Formula	Space group	Method	Calculated band gap [eV]
Sr2PdIn7	P-4m2	DFT-r2SCAN	0.0
NaH4F5	I41/a	DFT-r2SCAN	8.4